Simulation summary

crystal  case  functional  remark  result
arsenic segregated at the Mo(001)∥TiN(001) coincidence interface  one solute atom per 0.79 nm², matched at 8:9 surface cells, rotated by 45°, TiN strained by -0.7% and -0.7%  RPBE  the same calculation in r2SCAN missed its lab check; an idealized interface, with no sites tried inside the TiN  Rice-Wang change in the work of separation per solute atom (negative if embrittling) (solute on the Mo fracture surface) -1.40 eV
Ru on the Si site at the (114)[1-10] symmetric tilt grain boundary in C11b MoSi2  one solute atom per 0.81 nm²  DFT-r2SCAN  not checked against measurements; may not be fully relaxed; the host has moments that may be an artifact; the fracture surfaces are metastable  Rice-Wang change in the work of separation per solute atom (negative if embrittling) (solute at its most stable site on either fracture surface) 1.34 eV; change in the work of separation per area (solute at its most stable site on either fracture surface) 0.26 J/m²; free-surface segregation energy from a substitutional site in bulk MoSi2 (negative if bound) (solute at its most stable site on either fracture surface) -2.72 eV
interfacial Sn in the Ir(111)/Ti-TiN(111) coincidence interface (Ti-terminated TiN)  one solute atom per 1.02 nm², matched at 16:13 surface cells, rotated by 13.9°, TiN strained by 0.8% and 0.8%  DFT-PBEsol  the same calculation in r2SCAN missed its lab check; an idealized interface, with no sites tried inside the TiN; the conductor would break within itself first  Rice-Wang change in the work of separation per solute atom (negative if embrittling) (solute on the TiN fracture surface) -1.22 eV
F at the Σ9 (114)[1-10] symmetric tilt grain boundary in fcc Cu  one solute atom per 1.08 nm²  DFT-r2SCAN  only its sign was checked against measurements  Rice-Wang change in the work of separation per solute atom (negative if embrittling) (solute left where the cleavage finds it) -1.84 eV; change in the work of separation per area (solute left where the cleavage finds it) -0.27 J/m²
Si at the Σ5 (210)[001] symmetric tilt grain boundary in fcc Al  one solute atom per 0.89 nm²  RPBE  only its sign in r2SCAN was checked against measurements  Rice-Wang change in the work of separation per solute atom (negative if embrittling) (solute at its most stable site on either fracture surface) -0.20 eV
Cl substituting for Si at the coincidence interface of tetragonal MoSi2(110) with N-terminated wurtzite AlN(000-1)  one solute atom per 0.71 nm², matched at 4:9 surface cells, rotated by 0.1°, AlN strained by -2.8% and -3.1%  DFT-r2SCAN  this method missed its lab check; an idealized interface, with no sites tried inside the AlN; the conductor would break within itself first; the fracture surfaces are metastable; includes a transfer of charge that parted faces wouldn't have  Rice-Wang change in the work of separation per solute atom (negative if embrittling) (solute on the AlN fracture surface) -1.32 eV; change in the work of separation per area (solute on the AlN fracture surface) -0.30 J/m²
substitutional Ru on the Co site at the coincidence-site interface of Si-terminated CoSi2(111) and Ta-terminated WC-structured TaN(0001)  one solute atom per 0.86 nm², matched at 7:12 surface cells, rotated by 10.9°, TaN strained by -2.2% and -2.2%  DFT-PBEsol  the same calculation in r2SCAN missed its lab check; an idealized interface, with no sites tried inside the TaN; the conductor would break within itself first  Rice-Wang change in the work of separation per solute atom (negative if embrittling) (solute on the TaN fracture surface) 1.90 eV
Co substituting for Al at the Σ3 (112)[1-10] symmetric tilt grain boundary in IrAl with the CsCl structure  one solute atom per 0.88 nm²  DFT-PBEsol  not checked against measurements  Rice-Wang change in the work of separation per solute atom (negative if embrittling) (solute at its most stable site on either fracture surface) 0.47 eV
Nb at the coincidence-site-lattice interface Cu(111)/bcc Ta(110)  one solute atom per 0.78 nm², matched at 14:10 surface cells, rotated by 10.2°, Ta strained by 3.1% and -2.7%  DFT-r2SCAN  this method missed its lab check; an idealized interface, with no sites tried inside the Ta; the conductor would break within itself first  Rice-Wang change in the work of separation per solute atom (negative if embrittling) (solute on the Ta fracture surface) 0.75 eV; change in the work of separation per area (solute on the Ta fracture surface) 0.16 J/m²
Mg solute atom at the [001] symmetric tilt Σ5 (310) grain boundary in face-centred cubic Ir  one solute atom per 0.94 nm²  RPBE  only its sign in r2SCAN was checked against measurements  Rice-Wang change in the work of separation per solute atom (negative if embrittling) (solute at its most stable site on either fracture surface) -0.73 eV
Cu substituting for Ti at the Σ3 (112)[1-10] symmetric tilt grain boundary in rock-salt TiN  one solute atom per 0.88 nm²  DFT-r2SCAN  not checked against measurements  Rice-Wang change in the work of separation per solute atom (negative if embrittling) (solute at its most stable site on either fracture surface) -0.54 eV; change in the work of separation per area (solute at its most stable site on either fracture surface) -0.10 J/m²; free-surface segregation energy from a substitutional site in bulk TiN (negative if bound) (solute at its most stable site on either fracture surface) -1.43 eV
magnesium at the coincidence-lattice interface of ruthenium (0001) with the nitrogen-terminated (111) face of TiN  one solute atom per 1.01 nm², matched at 16:13 surface cells, rotated by 13.9°, TiN strained by 0.3% and 0.3%  RPBE  the same calculation in r2SCAN missed its lab check; an idealized interface, with no sites tried inside the TiN  Rice-Wang change in the work of separation per solute atom (negative if embrittling) (solute on the Ru fracture surface) 0.47 eV
C54 TiSi2(001)/TiN(111) (Ti-terminated) coincidence interface with Mn at a substitutional Si site  one solute atom per 1.38 nm², matched at 7:19 surface cells, rotated by 4.2°, TiN strained by -3.1% and -3.6%, with a the shortest axis and c the longest  DFT-PBEsol  the same calculation in r2SCAN missed its lab check; an idealized interface, with no sites tried inside the TiN; may depend strongly on the coverage; the host has moments that may be an artifact; the interface was relaxed in a higher electronic state; the conductor would break within itself first  Rice-Wang change in the work of separation per solute atom (negative if embrittling) (solute on the TiSi2 fracture surface) 0.18 eV
Ti-on-W substitution at the tetragonal-WSi2(110)/3C-SiC(111) coincidence interface, Si-terminated on the SiC side  one solute atom per 0.71 nm², matched at 4:9 surface cells, rotated by 0.2°, SiC strained by -1.7% and -2.5%  RPBE  the same calculation in r2SCAN missed its lab check; an idealized interface, with no sites tried inside the SiC  Rice-Wang change in the work of separation per solute atom (negative if embrittling) (solute on the WSi2 fracture surface) -0.29 eV
Ru substituting for Si at the coincidence interface of C54 TiSi2(001) with Ru(0001)  one solute atom per 0.79 nm², matched at 1:3 surface cells, rotated by 29.9°, Ru strained by 2% and 1.4%, with a the shortest axis and c the longest  DFT-PBEsol  the same calculation in r2SCAN missed its lab check; an idealized interface, with no sites tried inside the Ru; the conductor would break within itself first  Rice-Wang change in the work of separation per solute atom (negative if embrittling) (solute on the Ru fracture surface) 1.82 eV
substitutional S on the Al sublattice at the Al3Sc(111)/N-terminated wurtzite AlN(000-1) coincidence interface  one solute atom per 1.16 nm², matched at 4:13 surface cells, rotated by 13.9°, AlN strained by 3.2% and 3.2%  RPBE  the same calculation in r2SCAN missed its lab check; an idealized interface, with no sites tried inside the AlN; the conductor would break within itself first; the fracture surfaces are metastable  Rice-Wang change in the work of separation per solute atom (negative if embrittling) (solute on the Al3Sc fracture surface) -1.23 eV
Ga-doped (10-11)[1-210] symmetric tilt GB in hcp Ru  one solute atom per 0.66 nm²  DFT-r2SCAN  only its sign was checked against measurements  Rice-Wang change in the work of separation per solute atom (negative if embrittling) (solute at its most stable site on either fracture surface) -1.04 eV; change in the work of separation per area (solute at its most stable site on either fracture surface) -0.25 J/m²
Ta substituting for Ni at the Σ3 (111)[1-10] symmetric tilt grain boundary in CsCl-type NiAl  one solute atom per 0.57 nm²  DFT-r2SCAN  not checked against measurements; the fracture surfaces are metastable  Rice-Wang change in the work of separation per solute atom (negative if embrittling) (solute at its most stable site on either fracture surface) -0.80 eV; change in the work of separation per area (solute at its most stable site on either fracture surface) -0.23 J/m²; free-surface segregation energy from a substitutional site in bulk NiAl (negative if bound) (solute at its most stable site on either fracture surface) -1.52 eV
Be at the Σ5 (210)/[001] symmetric tilt GB in body-centred cubic Mo  one solute atom per 0.89 nm²  DFT-r2SCAN  only its sign was checked against measurements  Rice-Wang change in the work of separation per solute atom (negative if embrittling) (solute at its most stable site on either fracture surface) 0.00 eV; change in the work of separation per area (solute at its most stable site on either fracture surface) 0.00 J/m²
substitutional Ti on the Ni sublattice at the NiAl(110)/bcc Ta(110) coincidence interface  one solute atom per 0.70 nm², matched at 2:3 surface cells, rotated by 0°, Ta strained by 0.1% and 0.1%  DFT-PBEsol  the same calculation in r2SCAN missed its lab check; an idealized interface, with no sites tried inside the Ta; the conductor would break within itself first  Rice-Wang change in the work of separation per solute atom (negative if embrittling) (solute on the NiAl fracture surface) 0.18 eV
Cl-for-Si substitution at the CSL interface of tetragonal MoSi2(110) and WC-type TaN(0001) (N-terminated)  one solute atom per 0.71 nm², matched at 4:9 surface cells, rotated by 0.1°, TaN strained by 2.8% and 2.5%  DFT-r2SCAN  this method missed its lab check; an idealized interface, with no sites tried inside the TaN; the fracture surfaces are metastable; the host has moments that may be an artifact  Rice-Wang change in the work of separation per solute atom (negative if embrittling) (solute on the TaN fracture surface) -2.84 eV; change in the work of separation per area (solute on the TaN fracture surface) -0.64 J/m²
Mg substituting for Ru at the Σ3 (111)[1-10] symmetric tilt grain boundary in RuAl with the CsCl structure  one solute atom per 0.62 nm²  RPBE  not checked against measurements; the fracture surfaces are metastable  Rice-Wang change in the work of separation per solute atom (negative if embrittling) (solute at its most stable site on either fracture surface) -2.35 eV
ruthenium at the coincidence-lattice interface of copper (111) with the oxygen-terminated (0001) face of α-phase Al2O3  one solute atom per 0.72 nm², matched at 13:4 surface cells, rotated by 13.9°, Al2O3 strained by -4.2% and -4.2%  DFT-r2SCAN  this method missed its lab check; an idealized interface, with no sites tried inside the Al2O3; the host has moments that may be an artifact; may depend strongly on the coverage; the conductor would break within itself first; the fracture surfaces are metastable; the bare oxygen-rich face may have a lower form  Rice-Wang change in the work of separation per solute atom (negative if embrittling) (solute on the Cu fracture surface) 0.98 eV; change in the work of separation per area (solute on the Cu fracture surface) 0.22 J/m²
Al substituting for Si at the tetragonal MoSi2(110)/N-terminated TiN(111) coincidence interface  one solute atom per 0.71 nm², matched at 4:9 surface cells, rotated by 0.1°, TiN strained by 0.9% and 0.6%  RPBE  the same calculation in r2SCAN missed its lab check; an idealized interface, with no sites tried inside the TiN; the fracture surfaces are metastable  Rice-Wang change in the work of separation per solute atom (negative if embrittling) (solute on the TiN fracture surface) 0.07 eV
antimony at the coincidence-lattice interface between the (110) face of Mo and the (0001) face of Ru  one solute atom per 1.05 nm², matched at 15:16 surface cells, rotated by 24.7°, Ru strained by 3% and 0.9%  DFT-PBEsol  the same calculation in r2SCAN missed its lab check; an idealized interface, with no sites tried inside the Ru  Rice-Wang change in the work of separation per solute atom (negative if embrittling) (solute on the Mo fracture surface) -2.13 eV
Cl substituting for Si at the coincidence interface of B20 CoSi(001) with two sheets of graphene  one solute atom per 0.77 nm², matched at 4:15 surface cells, rotated by 15°, graphene strained by 0.8% and -3%  rev-vdW-DF2  the same calculation in r2SCAN missed its lab check; an idealized interface, with no sites tried inside the graphene; the interface was relaxed in a higher electronic state  Rice-Wang change in the work of separation per solute atom (negative if embrittling) (solute on the CoSi fracture surface) -0.58 eV
C54 TiSi2(001)/3C-SiC(111) (Si-terminated) coincidence interface with Mo at a substitutional Ti site  one solute atom per 0.59 nm², matched at 3:7 surface cells, rotated by 10.7°, SiC strained by 1.6% and 1%, with a the shortest axis and c the longest  DFT-PBEsol  the same calculation in r2SCAN missed its lab check; an idealized interface, with no sites tried inside the SiC  Rice-Wang change in the work of separation per solute atom (negative if embrittling) (solute on the TiSi2 fracture surface) 0.08 eV
Al replacing Si at the NiSi2(111)/TiN(111) coincidence interface (Si-terminated NiSi2, Ti-terminated TiN)  one solute atom per 0.88 nm², matched at 7:12 surface cells, rotated by 10.9°, TiN strained by -2.8% and -2.8%  RPBE  the same calculation in r2SCAN missed its lab check; an idealized interface, with no sites tried inside the TiN; the conductor would break within itself first  Rice-Wang change in the work of separation per solute atom (negative if embrittling) (solute on the NiSi2 fracture surface) 0.09 eV
interfacial Cu in the Ir(111)/SiO2(0001) coincidence interface (crystalline SiO2, α-quartz structure, O-terminated)  one solute atom per 0.83 nm², matched at 13:4 surface cells, rotated by 13.9°, SiO2 strained by -0.4% and -0.4%  DFT-r2SCAN  this method missed its lab check; an idealized interface, with no sites tried inside the SiO2; the partner has distorted; may depend strongly on the coverage; the fracture surfaces are metastable; the bare oxygen-rich face may have a lower form  Rice-Wang change in the work of separation per solute atom (negative if embrittling) (solute on the Ir fracture surface) 0.60 eV; change in the work of separation per area (solute on the Ir fracture surface) 0.12 J/m²
indium at the coincidence-lattice interface between the (111) face of Cu and the (0001) face of Ti  one solute atom per 0.66 nm², matched at 4:3 surface cells, rotated by 30°, Ti strained by -0.6% and -0.6%  DFT-PBEsol  the same calculation in r2SCAN missed its lab check; an idealized interface, with no sites tried inside the Ti; the conductor would break within itself first  Rice-Wang change in the work of separation per solute atom (negative if embrittling) (solute on the Cu fracture surface) -1.06 eV
interstitial C at the metastable form of the coincidence interface of Si-terminated NiSi2(111) with O-terminated α-quartz SiO2(0001)  one solute atom per 0.88 nm², matched at 7:4 surface cells, rotated by 19.1°, SiO2 strained by 2.4% and 2.4%  RPBE  the same calculation in r2SCAN missed its lab check; an idealized interface, with no sites tried inside the SiO2; the partner has distorted; the clean interface may be only metastable; the conductor would break within itself first; the fracture surfaces are metastable; the bare oxygen-rich face may have a lower form  Rice-Wang change in the work of separation per solute atom (negative if embrittling) (solute on the NiSi2 fracture surface) -0.43 eV
tin at the Mo(110)//bcc Ta(110) coincidence interphase boundary  one solute atom per 0.63 nm², matched at 9:8 surface cells, rotated by 19.5°, Ta strained by 1.1% and 1.1%  DFT-r2SCAN  this method missed its lab check; an idealized interface, with no sites tried inside the Ta; an atom of the conductor has entered the other material  Rice-Wang change in the work of separation per solute atom (negative if embrittling) (solute on the Mo fracture surface) -2.77 eV; change in the work of separation per area (solute on the Mo fracture surface) -0.70 J/m²